Relaxed structures from a DFT study of these cases:
- a C vacancy with 2 N in place of 2 Si beside it near the interface of SiO2 on the polar faces of 4H-SiC
- a C vacancy near the interface of SiO2 on the polar faces of 4H-SiC

They can include metastable forms and reference structures, such as a clean host or a free molecule. Learned potentials proposed many of the starting structures, and made any amorphous part.

A periodic cell (C90H8N2O63Si118, charge -1, net moment 1 μB), relaxed in HSE06:
281
Lattice="11.0972 0 0 -0.4268 11.089 0 -0.8096 0.6209 25.9901" pbc="T T T"
C 4.07 4.615 0.521
C 3.179 7.609 0.644
C 4.954 1.617 0.672
C 0.985 5.285 0.745
C 6.167 6.845 0.72
C 8.285 9.021 0.713
C 10.868 0.103 0.789
C 7.982 1.033 0.757
C 1.905 2.365 0.789
C 10.033 3.038 0.814
C 7.049 3.875 0.8
C 9.201 6.055 0.825
C 0.199 8.277 0.827
C 5.323 9.803 0.801
C 2.335 10.547 0.787
Si 2.766 5.835 1.197
Si 3.645 2.879 1.262
Si 5.749 5.111 1.314
Si 7.051 10.314 1.3
Si 1.477 0.647 1.412
Si 6.615 2.161 1.38
Si 0.626 3.564 1.415
Si 8.755 4.305 1.415
Si 7.869 7.308 1.363
Si 4.89 8.071 1.351
Si 1.912 8.804 1.371
Si 9.997 9.488 1.397
Si 4.053 11.028 1.391
Si 9.651 1.353 1.528
Si -0.208 6.571 1.461
C 2.77 5.826 3.147
C 3.642 2.879 3.188
C 5.745 5.093 3.212
C 7.896 7.304 3.242
C 4.896 8.057 3.232
C 7.054 10.299 3.212
C 1.492 0.652 3.288
C 6.613 2.135 3.26
C 0.643 3.594 3.287
C 8.756 4.339 3.284
C -0.198 6.558 3.31
C 1.928 8.79 3.256
C 10.02 9.507 3.276
C 4.057 11.02 3.267
C 9.623 1.376 3.359
Si 4.468 6.326 3.841
Si 6.192 0.414 3.892
Si 3.209 1.16 3.892
Si 0.234 1.88 3.949
Si 8.312 2.616 3.923
Si 5.33 3.368 3.872
Si 2.366 4.107 3.853
Si 10.468 4.829 3.914
Si 7.457 5.58 3.87
Si 1.52 7.058 3.879
Si 9.602 7.789 3.907
Si 6.613 8.554 3.852
Si 3.63 9.292 3.893
Si 0.64 10.011 3.907
Si 8.748 10.736 3.922
C 4.476 6.328 5.736
C 6.616 8.546 5.741
C 6.194 0.399 5.78
C 3.216 1.149 5.797
C 0.231 1.882 5.815
C 8.306 2.611 5.801
C 5.333 3.358 5.768
C 2.374 4.103 5.764
C 10.471 4.835 5.782
C 7.464 5.578 5.752
C 1.523 7.062 5.774
C 9.609 7.792 5.782
C 3.637 9.289 5.786
C 0.648 10.015 5.797
C 8.75 10.739 5.792
Si 1.509 0.653 6.439
Si 9.603 1.382 6.409
Si 6.59 2.114 6.439
Si 3.644 2.867 6.434
Si 0.665 3.614 6.406
Si 8.753 4.345 6.385
Si 5.75 5.094 6.371
Si 2.793 5.827 6.409
Si -0.191 6.566 6.391
Si 7.889 7.308 6.38
Si 4.916 8.046 6.39
Si 1.938 8.793 6.423
Si 10.034 9.518 6.419
Si 7.043 10.256 6.416
Si 4.075 11.003 6.435
C 8.762 4.341 8.24
C 5.744 5.091 8.235
C 7.891 7.311 8.245
C 1.515 0.66 8.328
C 9.606 1.387 8.256
C 6.567 2.09 8.344
C 3.644 2.847 8.347
C 0.669 3.623 8.275
C 2.794 5.824 8.302
C -0.18 6.577 8.259
C 4.923 8.036 8.276
C 1.945 8.804 8.321
C 10.041 9.527 8.291
C 7.046 10.256 8.28
C 4.089 10.974 8.347
Si 7.02 3.841 8.835
Si 9.191 6.095 8.841
Si 10.057 3.094 8.865
Si 4.074 4.582 8.944
Si 1.081 5.341 8.929
Si 6.199 6.794 8.907
Si 3.227 7.554 8.93
Si 0.229 8.302 8.919
Si 8.328 9.03 8.923
Si -0.648 11.262 8.93
Si 7.912 0.891 8.976
Si 1.921 2.401 8.961
Si 5.386 9.731 8.956
Si 2.387 10.537 8.964
Si 4.863 1.572 9.055
C 7.06 4.032 10.614
C 10.073 3.087 10.718
C 9.224 6.117 10.681
N 5.523 9.605 10.709
C 7.989 0.799 10.759
C 4.084 4.553 10.847
C 1.091 5.354 10.829
C 6.196 6.793 10.797
C 3.257 7.58 10.823
C 0.261 8.328 10.796
C 8.345 8.999 10.799
C -0.62 11.27 10.806
N 4.488 1.403 10.92
C 1.904 2.436 10.859
C 2.504 10.588 10.903
Si 8.773 4.347 11.123
Si 1.453 0.724 11.441
Si 5.806 5.058 11.448
Si -0.214 6.583 11.402
Si 7.922 7.274 11.389
Si 4.982 8.08 11.418
Si 1.964 8.816 11.443
Si 10.036 9.545 11.395
Si 7.053 10.282 11.383
Si 9.534 1.419 11.452
Si 0.598 3.64 11.479
Si 2.806 5.836 11.466
Si 3.591 2.882 11.561
C 3.607 11.333 11.576
C 8.742 4.345 12.841
C 3.947 11.11 13.084
C 1.451 0.706 13.276
C 5.824 5.111 13.32
C -0.274 6.553 13.288
C 7.909 7.284 13.276
C 4.928 8.118 13.346
C 1.869 8.819 13.289
C 10.008 9.576 13.259
C 6.99 10.297 13.268
C 9.571 1.473 13.428
C 0.569 3.653 13.425
C 2.798 5.887 13.36
C 3.584 2.952 13.48
C 6.638 2.227 13.705
Si 6.152 0.524 13.845
Si 7.657 5.455 13.816
Si 9.598 7.829 13.835
Si 3.125 1.204 13.934
Si 8.306 2.884 13.893
Si 10.188 4.814 13.862
Si 4.567 6.354 13.912
Si 1.421 7.092 13.881
Si 6.67 8.565 13.924
Si 3.55 9.277 13.936
Si 0.595 10.066 13.88
Si 8.693 10.804 13.897
Si 0.191 1.901 13.991
Si 5.382 3.428 14.045
Si 2.253 4.227 14.052
C 8.763 4.472 15.155
H 1.255 7.175 15.322
O 9.546 7.964 15.466
O 0.647 10.226 15.526
O 8.698 10.52 15.532
O 5.408 11.298 15.465
O 2.964 0.982 15.553
O 4.759 6.32 15.553
O 6.983 8.558 15.559
O 3.344 9.017 15.578
O 0.438 1.687 15.651
O 5.343 3.772 15.673
O 2.023 4.522 15.674
Si 8.469 9.008 16.095
Si 1.521 0.558 16.195
H 8.761 4.557 16.237
Si 5.124 5.088 16.55
Si 6.12 0.653 16.988
H 10.336 1.744 17.026
O 2.333 6.854 17.045
Si 3.061 8.311 17.032
Si 2.35 5.238 17.097
O 7.364 1.675 17.199
O 3.844 4.805 17.498
O 4.823 1.39 17.656
O 6.236 5.421 17.673
O 8.711 8.929 17.669
O 1.618 0.456 17.804
O 4.495 8.168 17.757
O 6.025 10.366 17.797
O 9.931 1.527 17.875
O 2.108 9.189 18.002
Si 8.495 2.099 18.278
O 1.459 4.652 18.32
O 8.587 3.724 18.436
Si 5.54 9.053 18.598
O 8.882 6.434 18.653
Si 8.351 7.95 18.894
Si 1.464 10.361 18.903
Si 4.546 2.203 19.028
O 6.745 8.072 19.047
O 2.999 2.65 19.173
Si 5.849 5.035 19.235
O 5.506 3.457 19.251
Si 8.639 5.015 19.414
Si 1.886 3.726 19.595
O 0.064 10.003 19.62
O 8.113 1.414 19.705
H 4.801 5.864 19.821
O 4.818 9.567 19.94
O 0.554 2.974 20.133
O 7.196 5.182 20.128
O 2.48 10.699 20.142
O 4.939 1.185 20.215
O 9.065 8.522 20.215
O 9.774 4.784 20.537
Si 4.04 10.793 20.617
Si 10.079 9.645 20.763
O 2.433 4.634 20.855
Si 8.647 1.127 21.195
Si -0.518 3.553 21.21
O 9.202 10.922 21.237
O 9.547 2.403 21.653
O 1.065 6.672 21.763
O -0.249 8.985 22.036
O 7.343 0.929 22.163
Si 1.645 5.206 22.155
O 4.507 10.712 22.171
O 0.385 4.188 22.423
Si 0.206 7.622 22.751
Si 5.627 11.519 23.033
O 9.993 6.773 23.23
O 2.518 5.428 23.507
O 5.241 1.545 23.85
O 1.164 7.921 24.03
O 8.85 4.449 24.141
O 6.178 10.623 24.248
O 9.771 2.022 24.336
O 4.153 3.683 24.258
O 5.061 5.987 24.322
O 3.944 8.184 24.293
O 6.686 8.227 24.318
O 2.646 1.574 24.4
O 2.393 10.111 24.365
O 8.722 10.372 24.366
O 0.015 11.242 24.366
Si 9.613 5.863 24.502
Si 3.675 5.15 24.617
Si 4.105 2.185 24.776
Si 5.321 7.502 24.846
Si 2.447 8.555 24.783
Si 7.32 9.667 24.845
Si 1.514 11.316 24.938
Si 9.645 11.622 24.915
Si 8.817 3.108 25.081
O -0.076 5.658 25.321
O 7.469 2.126 25.371
O 8.578 6.75 25.384
H 1.015 2.993 25.685
H 6.269 4.48 25.696
H -0.625 8.852 25.723
H 4.486 10.441 25.699

A periodic cell (C90H8N2O63Si118, charge -4), relaxed in HSE06:
281
Lattice="11.0972 0 0 -0.4268 11.089 0 -0.8096 0.6209 25.9901" pbc="T T T"
C 4.069 4.618 0.517
C 3.177 7.611 0.641
C 4.955 1.619 0.667
C 0.984 5.287 0.742
C 6.166 6.848 0.716
C 8.284 9.023 0.708
C 10.867 0.104 0.785
C 7.982 1.036 0.752
C 1.904 2.367 0.782
C 10.034 3.041 0.808
C 7.049 3.877 0.792
C 9.2 6.057 0.818
C 0.198 8.279 0.821
C 5.323 9.806 0.795
C 2.335 10.549 0.783
Si 2.764 5.836 1.207
Si 3.644 2.88 1.27
Si 5.75 5.112 1.321
Si 7.049 10.316 1.308
Si 1.478 0.65 1.42
Si 6.617 2.163 1.385
Si 0.627 3.566 1.421
Si 8.753 4.308 1.419
Si 7.868 7.31 1.369
Si 4.889 8.075 1.359
Si 1.909 8.806 1.379
Si 9.997 9.489 1.404
Si 4.053 11.03 1.397
Si 9.649 1.356 1.531
Si -0.21 6.573 1.463
C 2.767 5.827 3.139
C 3.64 2.88 3.181
C 5.743 5.095 3.204
C 7.895 7.306 3.236
C 4.894 8.06 3.226
C 7.053 10.3 3.207
C 1.491 0.654 3.282
C 6.612 2.136 3.252
C 0.641 3.595 3.28
C 8.755 4.342 3.275
C -0.202 6.56 3.302
C 1.926 8.793 3.252
C 10.018 9.508 3.271
C 4.055 11.022 3.26
C 9.623 1.376 3.35
Si 6.19 0.416 3.904
Si 3.209 1.161 3.906
Si 8.313 2.618 3.93
Si 5.328 3.368 3.882
Si 2.365 4.108 3.864
Si 10.466 4.831 3.921
Si 7.456 5.581 3.88
Si 4.466 6.328 3.85
Si 1.517 7.059 3.888
Si 9.599 7.791 3.918
Si 6.611 8.555 3.863
Si 3.628 9.295 3.907
Si 0.638 10.013 3.918
Si 8.746 10.738 3.932
Si 0.233 1.881 3.958
C 7.46 5.579 5.745
C 4.47 6.331 5.726
C 6.613 8.545 5.737
C 6.191 0.4 5.772
C 3.214 1.151 5.792
C 0.229 1.883 5.809
C 8.309 2.613 5.787
C 5.332 3.359 5.756
C 2.372 4.105 5.757
C 10.469 4.838 5.773
C 1.518 7.064 5.766
C 9.605 7.794 5.78
C 3.634 9.292 5.783
C 0.645 10.017 5.792
C 8.747 10.741 5.788
Si 9.601 1.385 6.424
Si 0.661 3.616 6.418
Si 8.75 4.344 6.4
Si 5.743 5.093 6.385
Si 2.789 5.828 6.421
Si -0.195 6.566 6.406
Si 7.883 7.306 6.397
Si 4.912 8.047 6.406
Si 1.935 8.794 6.438
Si 10.03 9.521 6.437
Si 7.037 10.258 6.43
Si 1.508 0.655 6.459
Si 6.595 2.117 6.455
Si 3.646 2.868 6.456
Si 4.074 11.009 6.464
C 8.762 4.341 8.23
C 5.73 5.092 8.219
C 7.885 7.308 8.248
C 1.514 0.657 8.323
C 9.604 1.387 8.254
C 6.583 2.101 8.311
C 3.65 2.846 8.336
C 0.666 3.623 8.267
C 2.786 5.827 8.295
C -0.187 6.579 8.258
C 4.919 8.036 8.274
C 1.94 8.806 8.31
C 10.037 9.53 8.293
C 7.041 10.253 8.275
C 4.091 10.983 8.351
Si 10.047 3.097 8.874
Si 7.012 3.853 8.885
Si 1.076 5.339 8.936
Si 9.182 6.084 8.86
Si 6.191 6.78 8.929
Si 3.221 7.558 8.939
Si 0.228 8.305 8.928
Si 8.321 9.03 8.939
Si 7.9 0.895 8.987
Si 1.926 2.399 8.974
Si 4.071 4.577 8.958
Si 5.378 9.739 8.97
Si 2.393 10.54 9.012
Si -0.649 11.27 8.96
Si 4.905 1.585 9.11
C 7.032 3.996 10.613
C 10.048 3.091 10.716
C 9.229 6.108 10.688
N 5.536 9.591 10.697
C 7.99 0.762 10.75
N 4.541 1.49 10.848
C 1.867 2.444 10.842
C 4.064 4.556 10.838
C 1.083 5.355 10.825
C 6.178 6.8 10.808
C 3.248 7.585 10.822
C 0.262 8.331 10.796
C 8.349 8.981 10.805
C -0.625 11.288 10.82
C 2.422 10.607 10.898
Si 8.694 4.325 11.103
Si 9.526 1.402 11.431
Si 5.823 5.02 11.401
Si 2.815 5.826 11.448
Si -0.217 6.586 11.394
Si 7.915 7.256 11.382
Si 4.977 8.083 11.412
Si 1.969 8.857 11.427
Si 10.04 9.56 11.391
Si 7.051 10.27 11.375
Si 1.516 0.707 11.454
Si 3.585 2.796 11.53
Si 0.582 3.63 11.466
C 3.83 0.462 11.704
C 8.741 4.331 12.83
C 3.986 11.066 13.185
C 1.415 0.688 13.295
C 5.828 5.087 13.307
C 2.799 5.877 13.348
C -0.264 6.547 13.285
C 7.913 7.265 13.277
C 4.934 8.093 13.343
C 1.889 8.82 13.287
C 10.015 9.56 13.264
C 7.007 10.273 13.269
C 9.562 1.463 13.419
C 0.566 3.645 13.425
C 3.591 2.955 13.458
Si 3.146 1.17 13.826
C 6.637 2.185 13.761
Si 10.188 4.803 13.845
Si 7.652 5.434 13.801
Si 9.603 7.816 13.82
Si 6.142 0.477 13.856
Si 8.297 2.863 13.875
Si 4.574 6.331 13.88
Si 1.439 7.092 13.859
Si 6.673 8.544 13.907
Si 3.585 9.299 13.917
Si 0.605 10.063 13.877
Si 8.699 10.793 13.881
Si 0.181 1.885 13.979
Si 5.372 3.4 14.017
Si 2.272 4.202 14.017
C 8.769 4.471 15.148
H 1.275 7.166 15.304
O 2.942 1.058 15.521
O 4.745 6.308 15.545
O 9.551 7.949 15.465
O 0.67 10.215 15.539
O 8.702 10.512 15.532
O 5.472 11.236 15.511
O 6.984 8.54 15.561
O 3.363 9.014 15.584
O 0.388 1.672 15.664
O 5.344 3.751 15.671
O 2.046 4.515 15.666
Si 1.54 0.578 16.147
Si 8.472 8.998 16.066
H 8.776 4.567 16.23
Si 5.129 5.073 16.517
Si 6.141 0.646 16.996
H 10.354 1.684 16.999
Si 3.076 8.308 17.01
Si 2.373 5.233 17.069
O 2.351 6.849 17.071
O 7.368 1.687 17.231
O 3.863 4.801 17.508
O 4.836 1.386 17.666
O 6.243 5.412 17.659
O 8.706 8.927 17.656
O 1.635 0.46 17.782
O 4.506 8.176 17.77
O 9.954 1.538 17.874
O 6.045 10.391 17.875
O 2.128 9.174 18.018
Si 8.52 2.103 18.271
O 1.48 4.654 18.312
O 8.608 3.726 18.459
Si 5.544 9.054 18.611
O 8.892 6.441 18.67
Si 8.354 7.96 18.879
Si 1.48 10.373 18.866
Si 4.557 2.201 19.023
O 6.751 8.073 19.072
O 3.008 2.643 19.199
Si 5.841 5.038 19.208
O 5.504 3.46 19.274
Si 8.633 5.023 19.418
Si 1.897 3.733 19.58
O 0.084 10.018 19.618
O 8.142 1.426 19.712
H 4.804 5.873 19.807
O 4.818 9.545 19.971
O 0.557 2.996 20.131
O 7.185 5.189 20.12
O 2.487 10.713 20.13
O 4.955 1.185 20.219
O 9.076 8.536 20.203
O 9.757 4.796 20.563
Si 4.044 10.793 20.609
Si 10.095 9.654 20.745
O 2.438 4.638 20.855
Si 8.664 1.131 21.195
Si -0.515 3.565 21.208
O 9.218 10.925 21.245
O 9.565 2.405 21.665
O 1.066 6.674 21.76
O -0.244 8.985 22.027
O 7.355 0.934 22.163
Si 1.652 5.21 22.151
O 4.506 10.725 22.172
O 0.391 4.195 22.425
Si 0.207 7.624 22.746
Si 5.631 11.53 23.027
O 9.993 6.776 23.224
O 2.522 5.435 23.504
O 5.248 1.56 23.845
O 1.164 7.923 24.024
O 8.857 4.447 24.132
O 6.18 10.63 24.24
O 9.775 2.024 24.335
O 4.143 3.685 24.25
O 5.058 5.992 24.315
O 3.94 8.184 24.288
O 6.677 8.236 24.311
O 2.653 1.568 24.39
O 2.386 10.109 24.359
O 8.72 10.377 24.36
O 0.016 11.247 24.361
Si 9.614 5.865 24.5
Si 3.673 5.153 24.624
Si 4.107 2.188 24.78
Si 5.317 7.505 24.85
Si 2.445 8.556 24.79
Si 7.317 9.673 24.849
Si 1.514 11.317 24.942
Si 9.646 11.624 24.921
Si 8.821 3.11 25.084
O -0.075 5.668 25.313
O 7.472 2.129 25.361
O 8.569 6.747 25.371
H 1.013 2.994 25.679
H 6.268 4.481 25.689
H -0.626 8.857 25.717
H 4.485 10.444 25.693
